Calculated properties

Task: estimate the one-shot HSE06 on r2SCAN+rVV10 orbitals and geometries result for a vacuum-separated HfO2 (100) slab containing 6 cation planes and constructed from the antipolar orthorhombic structure (space group Pbca) (Miller indices based on a 10.0 × 5.2 × 5.0 Å unit cell, each surface carrying 1 extra O in peroxide form per 26 Å² cell) (remark: not checked against measurements; the k-mesh can miss a band edge).
Answer: ionization energy averaged over both surfaces 8.21 eV, depth of the conduction band minimum below the vacuum level, averaged over both faces 2.51 eV and calculated E_g (counting any surface states) 5.71 eV

Q: What does r2SCAN+rVV10 give for layered hexagonal (held flat) Al0.75Sc0.25N with La on 16.7% of the cation sites (clamped to the wurtzite phase's (0001) plane at +1% biaxial strain, one quasi-random Al28Sc12La8N48 cell)?
A: The mean q_B(Al) is 2.48 e, the mean q_B(La) is 1.77 e, the mean q_B(Sc) is 1.86 e and the mean q_B(N) is -2.21 e.

Task: estimate the ωB97M-V//r2SCAN+rVV10 result for the reaction Sn* + F* + Sn(acac)2(g) → Sn(acac)* + SnF(acac)(g) at a top Sn atom (originally bonded to 6 F) on (001) SnF4 surface (1.65 nm² surface cell) (remark: not checked against measurements).
Answer: ΔE_uptake of the ligand -0.83 eV

Q: What does r2SCAN with half a core hole give for an O atom (neighbours Ga at 1.84 Å (which has 4 O), Zn at 2.00 Å (4 O), In at 2.20 Å (6 O), In at 2.44 Å (6 O)) in In-Ga-Zn oxide (amorphous, 5:1:3 metal atomic ratio) (melt-quench model no. 2, without defects, 1 eV smearing, energy calibration from the experimental ZnO peak position) (remark: not checked against measurements; a learned potential made the glass)?
A: The maximum cross-section σ_max of the 1st of 2 O K-edge absorption peaks is 1.22 Mb and the X-ray absorption cross-section σ at the 2nd of 2 O K-edge peaks is 1.12 Mb.

Q: What does ωB97M-V/SMD//B3LYP-D4 with no outer waters give for the aqueous complexation reaction [Ru(H2O)6]³⁺ + C3H6NO2⁻ = [Ru(C3H6NO2)(H2O)4]²⁺ + 2 H2O (ligand, in any protonation state: L-alaninate) (remark: this method missed its lab check; the method's mean absolute error on like measurements is 8.1 log units)?
A: The base-10 logarithm of the binding constant K at 25 °C is 29.0 and the standard free energy of reaction (ΔG°_r, 25 °C) is -165.6 kJ/mol.

Q: What does scalar-relativistic PBE0 give for an isolated neutral Be–Zn atom pair (collision treated classically, repulsive wall only, lowest state found, as a function of relative translational energy) (remark: not checked against measurements)?
A: The transport cross-section σ_tr at E = 100 eV is 1.79 Å², the transport cross-section σ_tr at E = 300 eV is 0.949 Å², the transport cross-section σ_tr at E = 1000 eV is 0.396 Å² and the transport cross-section σ_tr at E = 3000 eV is 0.156 Å².

Q: What does ωB97M-V/SMD//B3LYP-D4 give for the first transition state in the aqueous cleavage of the Si-H bond of Si(SiH3)(CH3)(OH)-H (a cluster model of silicon with carbon) by OH⁻ (3 further explicit waters, etchant at 1 mol/L, associative path; at this point: Si-O forms)?
A: The Wiberg bond order between the central Si and the leaving H is 0.83, the net atomic charge of the silicon centre from intrinsic atomic orbitals is 1.07 e, the net atomic charge of the leaving H from IAO population analysis is -0.25 e and the bond order (Wiberg) of the nascent Si–O bond is 0.17.

Task: estimate the TASK on r2SCAN geometries result for F-43m SiGe containing 2.2×10²⁰ cm⁻³ of C_Si defects (0.926% of Si sites) (non-SOC calculation, ordered alloy host at its undoped r2SCAN lattice constants, periodic neutral impurity array) (remark: not checked against measurements).
Answer: calculated host E_g without dopants 1.106 eV and calculated energy gap between the highest occupied and lowest unoccupied bands of the doped cell on the k-point mesh 1.107 eV

Q: What does r2SCAN+rVV10//rev-vdW-DF2 give for the reaction cyclo[CH(SiCl)CHCHCHCH]* → (Cp)* + SiCl* on Ni/Si-terminated NiSi(010) (axes b < a < c) (remark: the same calculation in rev-vdW-DF2 missed its lab check)?
A: The E_TS − E_IS, with the adsorbed reactant as initial state is 0.79 eV.

Task: estimate the HSE06 ΔSCF on r2SCAN geometries result for a Ga atom (neighbours O at 1.79, 1.83 and 1.88 Å; H at 1.57 Å; nearest metal Ga at 3.00 Å; 1.57 Å from the defect) at interstitial H (charge -1; as H on metal; nearest metals Ga at 1.6 Å, In at 2.3 Å, Zn at 2.7 Å, Ga at 3.0 Å and Ga at 3.0 Å) in amorphous InGaZnO4 with a low mass density of 4.75 g cm⁻³ (remark: not checked against measurements; a learned potential made the glass; usually not the lowest form at this charge; includes a lasting rearrangement of the glass; without the cell's charged background, about 0.2 eV higher per unit of positive charge).
Answer: Ga 2p core-level binding energy shift relative to the Ga average in the defect-free film -0.55 eV

Task: estimate the r2SCAN + Landauer transport result for the fcc Rh(111) / melt-quenched TaN (≈ 20 Å) / fcc Rh(111) trilayer (the lowest in energy of 3 small samples, listed from the bottom up, close-packed rows parallel, the two leads twinned) (remark: this method missed its lab check on sharp joins of pure metals; a learned potential made the glass; it has moments that may be an artifact).
Answer: resistance-area product 8.52 fΩ m², average electron reflection coefficient 95.0 % and ballistic Landauer conductance per unit area 0.1115 ×10¹⁵ S/m²

Task: estimate the DFT-PBEsol result for AlN with 8.33% cation-site Gd doping in the layered-hexagonal (h-BN-type) phase, layers held planar (epitaxial constraint: wurtzite-phase (0001), biaxial strain +2%, single quasirandom configuration, Al44Gd4N48) (remark: not checked against measurements).
Answer: energy referenced to the wurtzite film 249.6 meV per formula unit

Q: What does TASK on r2SCAN geometries give for InGaZnO4 (R3m) with Hf on 6.25% of the Ga sites (7.7×10²⁰ cm⁻³) (crystal with Ga and Zn in separate layers, periodic array of neutral dopants, at the undoped r2SCAN lattice, no spin-orbit coupling) (remark: the same calculation in HSE06 missed its lab check)?
A: The calculated band gap change of the undoped host at the same electron concentration in a jellium background is -0.023 eV, the upward shift of the absorption onset energy (pristine host, same electron density, uniform neutralising background) is 0.906 eV, the electron optical effective mass (undoped host, same electron concentration, jellium background) is 0.399 m0 and the unscreened plasma energy E_p of the undoped host with an equal conduction-electron density on a uniform positive background is 1.63 eV.

Q: What does optB88-vdW//rev-vdW-DF2 give for H loss from cyclo[C(CH)CCCCHCH]* to the surface, giving cyclo[C(C)CCCCHCH]* + H*, on Ru(10-15) (remark: not checked against measurements)?
A: The ΔE_rxn (species adsorbed separately) is 0.06 eV.

Q: What does PBEsol on HSE06 geometries give for the model's only Hf atom bonded to seven O and one H in the amorphous HfO2 in a stack of HfO2 on the Ga-terminated GaAs(001) surface (remark: atoms' shifts narrowly missed their lab check; one small model of the interface; the frozen core made Hf's shifts 21% too large in test molecules)?
A: The Hf 4f ΔBE (initial state) vs. the a-HfO2 interior average is 0.05 eV.

Q: What does HSE06-D3(BJ)//r2SCAN+rVV10 give for HfCl4 adsorbed on a full inhibitor layer of 1,2-ethanedithiol (bound by ethanedithiol + NH2* → C2H5S2* + NH3; 3.4 per nm²) on amorphous Si3N4, surface groups: 4.3 NH2/nm² + 4.3 NH/nm² (1.16 nm² supercell) (remark: not checked against measurements; one patch of a glass that a learned potential made; the reference layer relaxed to a lower form; the slab has a lower form)?
A: The molecular adsorption energy (negative if bound) is -1.33 eV.